## orthorhombic ZnBe₂S₂Se [Cmc2₁]
r²SCANh results
theoretical band gap: 4.16 eV